First-principles data

crystal; functional; remark; Schottky barrier height for electrons [eV]; Schottky barrier height for holes [eV]
Ti5Te4(110) (I4/m)/CaCd2Sb2(10-11) (P-3m1) stack; r²SCAN+rVV10 with HSE06 band edges; this method failed a lab check: a barrier's change between two metals on one substrate; 0.50; 0.07